Calculated properties

Crystal  Space group  System  Method  Remark  Result
β-Si3N4 (0001) with surface densities of 6.0 nm⁻² for NH2 and 6.0 nm⁻² for NH  -  C atom (in a molecule with no bond to the surface; bonded to 3 H and C) of intact adsorbed EtCOOH, 0.67 nm⁻² coverage  r²SCAN+rVV10  -  length of the C–H bond 1.09 Å; internuclear distance of the carbon-carbon bond 1.52 Å; height above the topmost non-hydrogen atom of the adsorbate-free surface 2.8 Å
SiO2(101) (α-cristobalite, OSiMe3: 2.4 nm⁻², OH: 2.4 nm⁻²)  -  F atom (in a molecule with no bond to the surface; bonded to C; one of 3 alike) of intact adsorbed CF3COOH, 0.61 nm⁻² coverage  r²SCAN ΔSCF on r²SCAN+rVV10 geometries  not checked against measurements; one of several forms of this termination; at best metastable, as a reacted form is lower  F 1s BE shift (reference: F attached to C in CF3COOH vapor) -1.12 eV; initial-state contribution to the fluorine 1s chemical shift from fluorine bonded to carbon in CF3COOH vapour -0.28 eV; screening contribution to the F 1s binding energy shift with respect to F bound to C in gaseous CF3COOH -0.84 eV
a-In–Ga–Zn–O with cation ratio In:Ga:Zn = 1:3:2  -  O atom (bonded to 2 Ga and 1 Zn; 3.24 Å from the defect) at interstitial H (charge +1; as a hydroxyl; nearest metals Zn at 2.2 Å, Zn at 2.4 Å, In at 2.6 Å, Zn at 2.6 Å and Ga at 2.9 Å)  r2SCAN meta-GGA  not checked against measurements; a learned potential made the glass; without the cell's charged background, about 0.2 eV higher per unit of positive charge; with the core hole its sign may differ  O 1s BE shift (initial state only) vs. mean O BE of the defect-free film 0.36 eV; O 1s BE shift (initial state only, same atom, defective minus pristine) 0.08 eV
reaction Si3H8* + Cl* → SiH3SiH2SiH2* + HCl* on Si-terminated NiSi2(111) precovered with 8.7 Cl per nm²  -  periodic surface cell of 1.15 square nanometres  harmonic transition-state theory on r²SCAN+rVV10//rev-vdW-DF2  the same calculation in rev-vdW-DF2 missed its lab check on clean surfaces' barriers; the surface itself rearranges; the layer rearranges into a higher form than its reference, and a lower one may exist; the barrier may be too high, as the path starts above the reactants' lowest state; only an estimate, as no saddle converged  200 °C forward rate constant per site at unit coverages, log10(k/s⁻¹) -15.2; 300 °C forward rate constant per site at unit coverages, log10(k/s⁻¹) -10.5; 400 °C forward rate constant per site at unit coverages, log10(k/s⁻¹) -7.2; log10(k_rev/s⁻¹) at 300 °C, per site at unit coverages -5.8
TiAl3 (titanium trialuminide)  I4/mmm  one P atom captured by the Ti monovacancy, P with 3 Ti and 9 Al neighbors, one Al leaving its site to form the antisite Al_Ti, incl. vacancy formation, μ_P from P2(g), μ_Ti from pure Ti  RPBE on rescaled r²SCAN geometries  not checked against measurements  solution energy E_sol excluding zero-point energy 1.08 eV; solution energy including r2SCAN zero-point energy 1.10 eV
amorphous SiO2 film with Ru(0001) top and bottom electrodes and 1.1 × 10¹⁴ cm⁻² of extra oxygen  -  O vacancy (3.8 Å into the amorphous SiO2 from the electrode's outer plane; nearest its centre are Si at 1.2 Å, Si at 1.4 Å and O at 2.1 Å) in a stack  PBEsol on r²SCAN geometries  atoms' shifts narrowly missed their lab check; one small model of the interface  initial-state Si 2p XPS shift produced by the defect at a single atomic site 1.2 Å from its center -0.36 eV; initial-state Si 2p XPS shift produced by the defect at a single atomic site 1.4 Å from its center -0.15 eV; initial-state O 1s XPS shift produced by the defect at a single atomic site 2.1 Å from its center -0.65 eV; initial-state O 1s XPS shift produced by the defect at a single atomic site 2.4 Å from its center 0.03 eV; change in O 1s binding energy on introducing the defect (initial-state model, single atom, lower in value of 2 kinds of site 2.5 Å from the defect centre) -0.17 eV; initial-state O 1s BE shift due to the defect for the atom with the higher of 2 distinct values 2.5 Å from its center -0.03 eV
amorphous Ga-Zn oxide (Ga:Zn = 5:1)  -  Ga atom (bonded to 5 O at 1.86 to 2.17 Å), defect-free, quenched sample 5  r²SCAN with semicore states  such values missed their lab check; a learned potential made the glass  ⁷¹Ga QCC (C_Q) -21.0 MHz
RuAl (ruthenium aluminide)  Pm-3m  random substitution of ruthenium by magnesium, 6.1 defects per 100 lattice sites, i.e. 12% of the Ru sublattice, static lattice, directionally averaged  r²SCAN + Kubo-Greenwood on PBEsol geometries  -  residual electrical resistivity 57.9 micro-ohm cm; ratio of residual resistivity ρ0 to defect content 9.4 μΩ cm per % of sites
Cu thermal ALD on the Cu(111) surface with Cu(acac)2 as the precursor and H2O2 as the co-reactant  -  doses: 10 Pa for 2 s then 100 Pa for 10 s, with 5 s purges, acac: acetylacetonate  a mean-field microkinetic model on optB88-vdW//rev-vdW-DF2 (worse than guessing on published processes)  this model missed its lab check; the precursor already loosens a ligand as it lands; the model has no sink for the precursor's carbon, so any that stays limits growth; no sign that the precursor is stable; saturation is unsure, as dense layers rebuild the surface  upper bound of the ALD temperature window, 50–400 °C scan 350 °C
HfN (hafnium nitride)  Fm-3m  freestanding NW (wire axis ∥ [111], D = 0.43 nm), Hf5N5 per period, 10 atoms in total  RPBE on rescaled r²SCAN geometries  not checked against measurements  energy per atom relative to the bulk crystal at 0 K 1.624 eV atom⁻¹; excess energy normalized by the nominal surface area at 0 K 2.40 J m-2
H3PO4 attack on a Ge(OH)3-OGe(OH)3 cluster representing GeO2 with Ge–O bond rupture in aqueous medium  -  with 2 extra explicit water molecules and 1 M etchant, via an associative route  ωB97M-V/C-PCM//B3LYP-D4  this method missed its lab check; the change with temperature is unreliable  common logarithm of the transition-state theory (TST) rate per bond per second in 1 molar etchant at 80 °C 6.1; common logarithm of the transition-state theory (TST) rate per bond per second in 1 molar etchant at 160 °C 5.1
AuAl2 (purple plague)  Fm-3m  CaF2-type, under pure shear stress on (001) along [110]  r2SCAN meta-GGA  past the first instability in r2SCAN  stored elastic energy under 28% shear deformation 232.5 meV per atom
polar Pca2₁ phase of Hf0.5Zr0.5O2 with 3.12 cat.% Y and F on 1.56% of anion sites  -  unstressed, disorder represented by a single Zr16Hf15YO63F quasirandom cell  r²SCAN+rVV10  -  mean Born charge of yttrium 3.98 e; mean Born charge of hafnium 5.23 e; mean Born charge of zirconium 5.31 e; mean Born charge of oxygen -2.63 e; mean Born charge of fluorine -1.56 e
Si(110) with a single hydrogen atom chemisorbed on each first-layer silicon atom  -  etch step (*Si)(*SiH)2Si• + NF3(g) → (*Si)(*SiH)2SiF + NF2(g) (the dangling bond taking F from NF3), lateral cell size: 1.25 nm²  HSE06-D3(BJ)//r²SCAN+rVV10  not checked against measurements  adsorption energy E_ads before reaction (negative = exothermic) -0.10 eV; reaction energy from separated reactants to separated products -3.17 eV; adsorbed product complex energy with respect to the isolated reactants -3.28 eV; desorption energy E_des of the volatile product 0.10 eV
fluorinated anatase TiO2(001), with 4.7 terminal F per nm², after adsorbing 3.1 HF per nm²  -  1.28 nm² cell  r²SCAN+rVV10  a rebuilt layer, which a real surface needn't reach; from a provisional projection  average F–Ti ICOHP of added F bonded to 2 Ti -3.43 eV; avg. F-Ti bond order from ICOBI, added F on 2 Ti 0.40
(10-10) surface of GaN with one NH2 group bonded to each outermost gallium and one hydrogen atom to each outermost nitrogen  -  loss peak (mostly the N-H stretch of weakly hydrogen-bonded NH bonded to three Ga) in the infrared difference spectrum (after less before, reacting groups only, field normal to the surface, 20 cm-1 line width) of the step N-H* + HfCl4 → N-HfCl3* + HCl, slab model with a cell area of 1.0 nm²  r²SCAN+rVV10  not checked against measurements; the product may have lower forms  loss of infrared intensity per cell, expressed as that of a single line of equal height 8.0 km/mol
reaction Cu(CH3CH(CH2)CH3)* → Cu* + CH3CH(CH2)CH3* on Al/Cu-terminated θ-CuAl2(101)  -  -  harmonic transition-state theory on r²SCAN+rVV10//rev-vdW-DF2  the same calculation in rev-vdW-DF2 missed its lab check on barriers; a bond is so stretched that an adsorbate may be little more than its pieces; the surface itself rearranges; only an estimate, as no saddle converged  log10 of the forward rate coefficient in s⁻¹ at 200 °C 10.4; log10 of the forward rate coefficient in s⁻¹ at 300 °C 10.7; log10 of the forward rate coefficient in s⁻¹ at 400 °C 11.0
amorphous In-Zn mixed oxide with a molar In-to-Zn ratio of 1:5  -  O atom (bonded to 3 Zn; to 4 Zn without the defect; 2.31 Å from the defect) at an O vacancy holding one H (charge +1; as H on metal; the missing O was bonded to 4 Zn; nearest metals Zn at 1.9 Å, Zn at 2.0 Å, Zn at 2.2 Å, Zn at 2.3 Å and Zn at 2.7 Å)  r2SCAN meta-GGA  not checked against measurements; a learned potential made the glass; without the cell's charged background, about 0.2 eV higher per unit of positive charge; with the core hole its sign may differ  O 1s BE shift (initial state only) vs. mean O BE of the defect-free film -0.17 eV; O 1s BE shift (initial state only, same atom, defective minus pristine) -0.16 eV
wurtzite AlN  P63mc  Sc on Al's site next to Y on Al's site, in its lowest form at each charge  HSEsol  its two charges lie on unlike sites or axes; not checked against measurements  acceptor ionization energy (0/-1) 5.38 eV; ∂(ε(0/-1) − E_VBM)/∂P 17 meV/GPa; pressure coefficient of EC − ε(0/-1) 25 meV/GPa
SiMe3Cl adsorbed on 4H-SiC(000-1), with one H on each top C atom  -  molecularly adsorbed at 1.02 per nm²  r²SCAN+rVV10  not checked against measurements  Ead (negative values indicate attraction to the surface) -0.35 eV
alpha-Al2O3  R-3c  Zn on Al's site next to a vacancy of Al, in its lowest form at each charge  HSE06 hybrid DFT  not checked against measurements  defect relaxation volume in charge state -2 at EF = E_VBM 10.2 Å3; charge-state -2 relaxation volume, Fermi level pinned to the conduction band edge -6.2 Å3
the gas-phase ligand exchange HfH3(CH3O) + AlH3 → HfH4 + AlH2(CH3O)  -  -  ωB97M-V//ωB97X-D3(BJ)  not checked against measurements  heat of reaction ΔH at 298 K 85.3 kJ mol⁻¹; Gibbs free energy of the products relative to the reactants at 100 °C and 1 bar 85.2 kJ mol⁻¹; Gibbs free energy of the products relative to the reactants at 200 °C and 1 bar 84.8 kJ mol⁻¹; Gibbs free energy of the products relative to the reactants at 300 °C and 1 bar 84.3 kJ mol⁻¹; Gibbs free energy of the products relative to the reactants at 400 °C and 1 bar 83.7 kJ mol⁻¹
Si dangling bond (backed by three O) with added Cl near the interface of SiO2 on Si0.75Ge0.25(001) strained to Si  -  distance from interface 2 into the amorphous SiO2: 3.6 Å  HISS  one site in one model; the site was built around H, so may be tight; a lower structure may be missing; not checked against measurements  binding energy with respect to atomic Cl (positive = exothermic binding), q = 0 → 0 4.95 eV; binding energy relative to an isolated Cl atom (positive if bound) with the Fermi level at the valence band maximum of Si0.75Ge0.25 4.94 eV; E_bind(Cl) (isolated-atom reference, exothermic positive, EF at midgap of Si0.75Ge0.25) 4.95 eV; binding energy with respect to free atomic chlorine for a Fermi level at the Si0.75Ge0.25 conduction-band edge (positive means favourable) 4.95 eV
one Fe adatom on O/TiN(111) (θ_O = 1 ML, O on the sites of the next N layer)  -  -  transition-state theory on RPBE with r²SCAN+rVV10's prefactor  the same calculation in r2SCAN+rVV10 missed its lab check on barriers; an idealized termination  adatom hop rate per path along the easy diffusion direction at 25 °C 6600 s⁻¹; adatom hop rate per path along the easy diffusion direction at 100 °C 400000 s⁻¹; adatom hop rate per path along the easy diffusion direction at 250 °C 4.4e+07 s⁻¹; adatom hop rate per path along the easy diffusion direction at 400 °C 5.9e+08 s⁻¹